Calculated properties

Calculations on a C atom (in a molecule with no bond to the surface; bonded to H, C and S; one of 2 alike) of intact adsorbed thiophene on a-HfO2 functionalized with OH at 6.7 groups/nm² (coverage 0.84 × 10¹⁴ cm⁻²) with HSE06 ΔSCF on r2SCAN+rVV10 geometries (remark: not checked against measurements; one small patch, and a learned potential made the glass) yield a core-level C 1s binding-energy shift (relative to C bonded to H, C and S in gaseous thiophene) of -1.07 eV.
Calculations on Y on Mo's site in MoN (Pnma) (rich limits set by the pure elements or spontaneous vacancies, ignoring other compounds) with RPBE on r2SCAN geometries (remark: not checked against measurements; the perfect host can distort, which makes this less sure) yield a solution energy (Mo-rich, Y from bulk Y) of -0.86 eV and a solution energy (N-rich, Y from bulk Y) of -1.30 eV.
With r2SCAN+rVV10, we obtain for SrZrO3 (perovskite, 8 f.u.) with Mg-for-Zr substitution (×1) and O vacancy (×1) (lowest-energy config. found, stress = 0, SG P1, pseudocubic a ≤ b ≤ c) (remark: not checked against measurements) a lattice constant a of 4.085 Å, a lattice constant b of 4.087 Å, a lattice constant c of 4.093 Å, a volume per formula unit of 68.33 Å³, a mean bond angle at the anions that join octahedra of 156.6 degrees and a largest deviation of a cell angle from 90° of 0.2 degrees.
Calculations on the reaction Si2H6(g) → SiH3* + SiH3* (dissociative adsorption; SiH3 goes to the N rest atom and SiH3 to the Al adatom) at an adatom and the nearest rest atom (bare Al and bare N) on 2×2 Al adatom structure of clean AlN(000-1) (in-plane supercell area 1.00 nm²) with r2SCAN+rVV10 yield a zero-point correction to the reaction energy (from the separated reactants to the product) of 0.04 eV.